We ran DFT-PBEsol on a neutral missing carbon atom (site 2 of 4) in NbSi₃C₄ (R3m, no. 160) (32-atom supercell, referenced to the pure elements) and found that its formation energy E_f is 0.8 eV.
When a neutral Se vacancy (next to 3 Ta) in TaSnSe4 (P-3m1) (24-atom cell, from the pure elements) is calculated with PBE+D3(BJ), the formation energy E_f is 2.6 eV.
We ran DFT-PBEsol on neutral antisite gallium on the antimony sublattice in GaAl₂AsSb₂ (Cm, no. 8) (30-atom supercell, referenced to the pure elements) and found that its formation energy E_f is 1.8 eV.
When a neutral Zr vacancy (site 2 of 2) in HfZr3C4 (P4/mmm) (32-atom cell, from the pure elements) is calculated with DFT-PBEsol, the formation energy E_f is 9.5 eV.
We ran PET-OMat-S+D3(BJ) (machine-learned potential) on neutral antisite tin on the magnesium sublattice (site 1 of 2) in Mg₂SnSiN₄ (I-4, no. 82) (32-atom supercell, referenced to the pure elements) and found that its formation energy E_f is 4.3 eV.
When a neutral missing sodium atom in ordered Na₀.₅Li₀.₅Pt₂ (F-43m, no. 216) (24-atom supercell, referenced to the pure elements) is calculated with DFT-PBE, the formation energy E_f is 2.3 eV.
We ran r2SCAN+rVV10 on a neutral W-on-Ti antisite (next to 3 Ti, 12 W and 1 Zr) in HfZrTi2W8 (P3m1) (36-atom cell, from the pure elements) and found that its formation energy E_f is 1.1 eV.
We ran DFT-r2SCAN on a neutral missing zinc atom (site 1 of 2) in CdZn₂O₃ (cadmium zinc oxide) (P6₃mc, no. 186) (48-atom supercell, referenced to the pure elements) and found that its formation energy E_f is 5.9 eV.
We ran DFT-r2SCAN on a neutral missing platinum atom in CoPt₂Cu intermetallic (Pmmm, no. 47) (32-atom supercell, referenced to the pure elements) (remark: doubtful: it includes the strain energy of another functional's geometry) and found that its formation energy E_f is 1.8 eV.
When a neutral H interstitial in Nb2CuAl (Pmmm) (32-atom cell, from the pure elements) is calculated with MACE-MPA-0 (machine-learned potential), the formation energy E_f is -0.3 eV.
When a neutral missing tantalum atom (site 1 of 2) in Ta₂WMoC₄ (tantalum tungsten molybdenum carbide) (Amm2, no. 38) (24-atom supercell, referenced to the pure elements) is calculated with revTPSS (remark: doubtful: it includes the strain energy of another functional's geometry), the formation energy E_f is 5.3 eV.
When a neutral Sn-on-Ge antisite in Si3GeSn2 (P3m1) (24-atom cell, from the pure elements) is calculated with PET-OMat-S (machine-learned potential), the formation energy E_f is 0.1 eV.
When a neutral hydrogen interstitial defect in ordered Ta₀.₅Nb₀.₅N (P-6m2, no. 187) (36-atom supercell, referenced to the pure elements) is calculated with DFT-PBE (remark: doubtful: it includes the strain energy of another functional's geometry), the formation energy E_f is 1.2 eV.
We ran DFT-PBEsol on a neutral missing oxygen atom (site 3 of 5) in K₂TaNbO₆ (potassium tantalum niobium oxide) (Amm2, no. 38) (30-atom supercell, referenced to the pure elements) (remark: doubtful) and found that its formation energy E_f is 5.8 eV.
When a neutral missing indium atom (next to 1 As and 3 P) in In₃P₂As (P3m1, no. 156) (24-atom supercell, referenced to the pure elements) is calculated with SevenNet-l3i5 (machine-learned potential), the formation energy E_f is 2.5 eV.
When a neutral missing oxygen atom (next to 1 O, 2 Si and 1 Sn) in ordered Sn₀.₂₅Si₀.₇₅O₂ (Cmmm, no. 65) (24-atom supercell, referenced to the pure elements) is calculated with MACE-MPA-0+D3(BJ) (machine-learned potential), the formation energy E_f is 4.3 eV.
We ran PET-MAD-S 1.6 (machine-learned potential) on neutral antisite tellurium on the platinum sublattice (next to 5 Se and 1 Te) in Pt₃TeSe₅ (Cm, no. 8) (27-atom supercell, referenced to the pure elements) (remark: doubtful: it includes the strain energy of another functional's geometry) and found that its formation energy E_f is 2.2 eV.
When a neutral missing oxygen atom (site 2 of 3) in ordered Mg₀.₄Zn₀.₆O (Imm2, no. 44) (30-atom supercell, referenced to the pure elements) is calculated with PBEsol+D3(BJ) (remark: doubtful: it includes the strain energy of another functional's geometry), the formation energy E_f is 5.0 eV.
When a neutral missing tantalum atom in ordered Ta₀.₂₅Nb₀.₇₅N (Pmm2, no. 25) (32-atom supercell, referenced to the pure elements) is calculated with DFT-r2SCAN, the formation energy E_f is 2.1 eV.
When a neutral boron interstitial defect in ordered W₀.₇₅Mo₀.₂₅N (P3m1, no. 156) (32-atom supercell, referenced to the pure elements) is calculated with PET-OMAD-S (machine-learned potential), the formation energy E_f is 0.5 eV.
We ran DFT-PBEsol on a neutral missing silicon atom in LuScSi₂O₇ (C2, no. 5) (33-atom supercell, referenced to the pure elements) and found that its formation energy E_f is 15.8 eV.
When a neutral missing aluminum atom in cubic aluminum phosphide (54-atom cell, Al-rich growth conditions) is calculated with PBE+D3 (remark: doubtful: it includes the strain energy of another functional's geometry), the formation energy E_f is 5.1 eV.
When a neutral native calcium interstitial in KCaCO₃F (P-6m2, no. 187) (28-atom supercell, referenced to the pure elements) is calculated with DFT-PBE, the formation energy E_f is 1.9 eV.
When a neutral missing sulfur atom (4-fold site) in copper chromium disulfide (R3m, no. 160) (28-atom supercell, referenced to the pure elements) is calculated with DFT-PBEsol, the formation energy E_f is 3.8 eV.
When a neutral missing zinc atom (site 2 of 4) in 8H-zinc sulfide (48-atom cell, S-rich growth conditions) is calculated with DFT (LDA) (remark: doubtful: it includes the strain energy of another functional's geometry), the formation energy E_f is 2.5 eV.
When a neutral missing oxygen atom (site 3 of 4) in Zr₂GeSiO₈ (Cmm2, no. 35) (24-atom supercell, referenced to the pure elements) is calculated with DFT (LDA) (remark: doubtful: it includes the strain energy of another functional's geometry), the formation energy E_f is 5.0 eV.
When a neutral missing lanthanum atom in A-lanthanum oxide (30-atom cell, La-rich growth conditions) is calculated with DFT-PBEsol, the formation energy E_f is 12.7 eV.
We ran DFT-r2SCAN on a neutral missing aluminum atom in Sc₂GaAlO₆ (scandium gallium aluminum oxide) (R3, no. 146) (40-atom supercell, referenced to the pure elements) and found that its formation energy E_f is 12.7 eV.
We ran DFT-PBE on a neutral Sb vacancy in CuPt-ordered Ga2AsSb (R3m) (28-atom cell, from the pure elements) and found that its formation energy E_f is 2.2 eV.
We ran DFT-r2SCAN on a neutral missing carbon atom (next to 1 Hf, 2 Mo and 3 Ti) in Ti₂HfMoC₄ (titanium hafnium molybdenum carbide) (P2/m, no. 10) (32-atom supercell, referenced to the pure elements) (remark: doubtful: it includes the strain energy of another functional's geometry) and found that its formation energy E_f is -0.1 eV.
We ran DFT-PBEsol on a neutral missing carbon atom in Nb₂AlC MAX phase (32-atom supercell, referenced to the pure elements) (remark: doubtful: it includes the strain energy of another functional's geometry) and found that its formation energy E_f is 2.5 eV.
We ran DFT-PBE on a neutral native boron interstitial in Cr23C6-type Co₂₃B₆ (29-atom cell, Co-rich growth conditions) and found that its formation energy E_f is 0.9 eV.